DFT results

tetragonal La2Rh4PdBi3 [P-4m2, #115] | DFT (PBEsol) | density of states within about 0.2 eV of the Fermi energy: 0.457 states/eV per atom | Hill shear modulus: 27.50 GPa | Young's modulus (Voigt–Reuss–Hill average): 76.27 GPa | C11: 137.5 GPa | C12: 104.0 GPa | C13: 94.30 GPa
tetragonal Sr2PtAuIn12 [I4/mmm, #139] | PET-OMAD-S (machine-learned potential) | lowest q = 0 optical phonon frequency ν_opt (minus sign if imaginary): 28.80 cm^-1
tetragonal MgCoPt2B [P4/mmm, #123] | DFT (PBEsol) | heat of formation: -0.39 eV per atom
Mo3B4 [Immm] | DFT (PBEsol) (remark: without LO-TO splitting) | highest phonon wavenumber at q = 0 (without LO–TO splitting): 784 cm^-1
monoclinic SrCa2PbTe4 [P2/m, #10] | HSE12s | computed minimum direct band gap: 2.703 eV
rhombohedral Zr6W [R-3, #148] | DFT (r2SCAN) | volume per atom: 22.0 Å^3/atom
CaPb2Se3 [I4/mmm], on the lattice of CaPb2S3 | hybrid DFT (HSE06) | computed minimum direct band gap: 1.158 eV
rhombohedral Sr2CuO2I [R-3m, #166], (0001) plane strained biaxially by -1.6% | PET-MAD-S 1.6 (machine-learned potential) | strain-induced change in total energy: 3.883 meV per atom | average in-plane stress (tensile positive): -1.655 GPa
cubic Ag2ZnO4 [Fd-3m, #227] | AM05+U+SOC (remark: doubtful: a missing or small moment may come from starting with too little spin, or none) | density of states within about 0.4 eV of the Fermi energy: 1.042 states/eV per atom
monoclinic ZnGa2SnN4 [Pm, #6] | SOGGA11 | lowest q = 0 optical phonon frequency ν_opt (minus sign if imaginary): 104.6 cm^-1
tetragonal LiAgCrO4 [I-4, #82] | DFT (PBEsol) | CBM effective mass: 1.68 m0
tetragonal ZnY2Pd3 [P4/mmm, #123], (001) plane strained biaxially by +1% | WC (remark: doubtful: the k-mesh, or the interpolation on it, may be too coarse) | density of states within about 0.2 eV of the Fermi energy: 0.504 states/eV per atom
PbGeAs2 [I-42d], at 1 GPa | PET-OMAD-S (machine-learned potential) | volume per atom: 25.3 Å^3/atom
trigonal NaCaScF6 [P3, #143] | DFT (PBEsol) | heat of formation: -3.68 eV per atom
GeBi2Se4 [R-3m], +0.8% biaxial strain in the (0001) plane | DFT (PBEsol) | volume per atom: 24.8 Å^3/atom
cubic Pb3ZnTe4 [P-43m, #215] | DFT (r2SCAN) | heat of formation: -0.29 eV per atom
monoclinic Mn2Au4Ag3 [C2/m, #12] | PET-OMat-S (machine-learned potential) | volume per atom: 17.2 Å^3/atom
orthorhombic TaCoSe5 [Cmcm, #63], using the TaCoTe5 cell parameters | r²SCAN+rVV10 | spin polarization ratio near the Fermi energy: -45.10 % | maximum local spin moment: 1.760 μB
monoclinic Sn3Pb5O8 [Cm, #8] | MACE-MPA-0 (machine-learned potential) (remark: without LO-TO splitting) | highest phonon wavenumber at q = 0 (without LO–TO splitting): 441 cm^-1
Zr4PtGa [I422] | PET-OMAD-S (machine-learned potential) (remark: without LO-TO splitting) | highest phonon wavenumber at q = 0 (without LO–TO splitting): 232 cm^-1
monoclinic RbTaCl6 [C2/m, #12] | DFT (PBEsol) (remark: doubtful: it relaxed to a cell whose proportions differ from the given one's by over 8%; without LO-TO splitting) | highest phonon wavenumber at q = 0 (without LO–TO splitting): 376 cm^-1
rhombohedral La3Au2 [R-3c, #167] | PET-OMAD-S (machine-learned potential) | volume per atom: 28.7 Å^3/atom
monoclinic tantalum disilicide (TaSi2) [C2/m, #12], -3% axial strain in the [001] direction | DFT (r2SCAN) | density of states within about 0.2 eV of the Fermi energy: 0.526 states/eV per atom | strain-induced change in total energy: 11.55 meV per atom | uniaxial stress (+ tensile, − compressive): -7.419 GPa
rhombohedral LaFCl2 [R3m, #160] | DD-RSH-CAM | computed bandgap: 7.57 eV